First-principles data

Crystal; Case; Theory; Remark; ΔE of ligand uptake [eV]
fluorinated α-Al2O3(0001) with 15.3 F/nm²; reaction Al(acac)2* + F* + Hacac(g) → Al(acac)3* + HF(g) at a top Al atom (originally bonded to 3 O and 3 F), surface area of 1.37 nm² per cell; RPBE//r2SCAN+rVV10; "not checked against measurements; a state may be metastable"; 1.09
AlF3 in amorphous form; reaction AlI* + F* + HI(g) → AlI2* + HF(g) at a top Al atom (originally bonded to 5 F), surface area of 1.39 nm² per cell; HSE06-D3(BJ)//r2SCAN+rVV10; "not checked against measurements; one site of one small amorphous model"; 0.39
pristine amorphous HfO2 surface; reaction Hf(HCOO)3* + HCOOH(g) → Hf(HCOO)4* + H* (on O) at a top Hf atom (originally bonded to 5 O), surface area of 1.19 nm² per cell; RPBE//r2SCAN+rVV10; "not checked against measurements; a state may be metastable; one patch of a glass that a learned potential made"; -1.17